Computed values

## InPS4 (space group I-4, tetragonal)
r2SCAN meta-GGA results
net magnetic moment: 0.00 μB per atom

## K3Au3As2 (space group R-3m, rhombohedral)
r²SCAN+rVV10 results
net magnetic moment: 0.00 μB per atom

## CaInSb (space group P4/nmm)
vdW-DF-cx results
net magnetic moment: 0.00 μB per atom

## AgInTeSe (space group I212121, orthorhombic)
r²SCAN+rVV10 results
net magnetic moment: 0.00 μB per atom

## Li4B2O5 (space group C2/c)
r²SCAN+rVV10 results
net magnetic moment: 0.00 μB per atom

## PtIrO4 (space group Cmmm, orthorhombic)
r2SCAN meta-GGA results
remark: the magnetic order is undecided
net magnetic moment: 0.00 μB per atom

## LiTaO2 (space group P63/mmc, hexagonal)
r2SCAN meta-GGA results
net magnetic moment: 0.00 μB per atom

## TlYSe2 (space group R-3m, rhombohedral)
r²SCAN+rVV10 results
net magnetic moment: 0.00 μB per atom

## Na2VO3 (space group Pnma, orthorhombic)
r²SCAN+U results
remark: the magnetic order is undecided
net magnetic moment: 0.17 μB per atom

## CrOF (space group Pmmn, orthorhombic)
r²SCAN+U+rVV10 results
net magnetic moment: 0.00 μB per atom

## InV2O6 (space group P-1, triclinic)
r2SCAN meta-GGA results
remark: the magnetic order is undecided
net magnetic moment: 0.11 μB per atom

## Ti2Ni2In (space group P42/mnm, tetragonal)
r²SCAN+rVV10 results
net magnetic moment: 0.00 μB per atom

## Sr2La2CoW2O12 (space group R-3m, rhombohedral)
r²SCAN+U results
remark: the magnetic order is undecided
net magnetic moment: 0.16 μB per atom

## AuSeO3 (space group P-1)
vdW-DF3-opt2 results
net magnetic moment: 0.00 μB per atom

## YCo2GaC (space group Cmcm)
DFT (PBEsol) results
net magnetic moment: 0.00 μB per atom

## Ba2SnS4 (space group P21/c)
HSE06 hybrid DFT results
net magnetic moment: 0.00 μB per atom

## Y2FeAl3 (space group R-3m)
r2SCAN meta-GGA results
net magnetic moment: 0.44 μB per atom

## PbTaSe2 (space group P-6m2, hexagonal)
r2SCAN meta-GGA results
net magnetic moment: 0.00 μB per atom

## SrAgAs (space group P63/mmc)
r2SCAN meta-GGA results
net magnetic moment: 0.00 μB per atom

## Rh2InSi (space group Pmmn)
r2SCAN meta-GGA results
net magnetic moment: 0.00 μB per atom

## Ag3BiO4 (space group P63/mmc, hexagonal)
r2SCAN meta-GGA results
net magnetic moment: 0.00 μB per atom

## Sc3NiGe2 (space group Pnma, orthorhombic)
r2SCAN meta-GGA results
net magnetic moment: 0.00 μB per atom

## Co2RhS4 (space group Imma, orthorhombic)
r2SCAN meta-GGA results
net magnetic moment: 0.00 μB per atom

## Fe3Zn4 (space group P63/m, hexagonal)
r2SCAN meta-GGA results
net magnetic moment: 1.11 μB per atom